Computed values

| Compound | Symmetry | Functional | Frequency of the lowest Γ-point optical mode (negative values denote imaginary frequencies) [cm-1] | Average ε_∞ | Long-wavelength index of refraction (isotropic average) | Signed birefringence (n_ε − n_ω) |
|---|---|---|---|---|---|---|
| CsZnF3 | Pm-3m, no. 221 | DFT (LDA) | 122.5 | 2.871 | 1.694 | 0.000 |